DFT results

## CO2 (space group Pa-3, cubic), pressurized to 1.5 GPa
r2SCAN+D3(BJ) results
average electron effective mass: 0.72 m₀

## ZrSrN2 (space group I-42d, tetragonal), pressurized to 6 GPa
LAK results
average electron effective mass: 0.74 m₀

## CaOF (space group C2/m, monoclinic)
HSE06 hybrid DFT results
average electron effective mass: 0.97 m₀

## Pt3SnS8 (space group C2/m, monoclinic)
r2SCAN+rVV10 results
average electron effective mass: 0.43 m₀